With r2SCAN, we obtain for C-doped AlAs (F-43m, 6.8×10²⁰ cm⁻³, 3.12% of As sites substituted) (neutral dopants arranged periodically, fixed undoped r2SCAN cell, without spin-orbit interaction) (remark: not checked against measurements) an E_VBM − E_F of 0.129 eV and a conduction band minimum relative to the Fermi level of 1.905 eV. With TASK on r2SCAN geometries, we obtain for Si (Fd-3m) doped with 1.56 at.% substitutional Zn (7.7×10²⁰ cm⁻³) (neutral dopants arranged periodically, fixed undoped r2SCAN cell, without spin-orbit interaction) (remark: not checked against measurements) a Fermi energy measured down from the top of the valence band in the dopant-free host with as many holes and a uniform neutralizing background of 0.444 eV. With r2SCAN, we obtain for InAlP2 (P-4m2) with Cd on 3.12% of the Al sites (3.4×10²⁰ cm⁻³) (ordered alloy, periodic array of neutral dopants, at the undoped r2SCAN lattice, no spin-orbit coupling) (remark: not checked against measurements) an E_VBM − E_F of 0.129 eV and a conduction band minimum relative to the Fermi level of 2.017 eV. With r2SCAN, we obtain for beryllium-doped GaAlAs2 (P-4m2) containing 6.8×10²⁰ cm⁻³ of substitutional Be_Ga (6.25% of that sublattice) (ordered alloy, neutral dopants in a periodic supercell, undoped r2SCAN lattice parameters, without SOC) (remark: not checked against measurements) an E_VBM − E_F of 0.179 eV and a conduction band minimum relative to the Fermi level of 1.650 eV.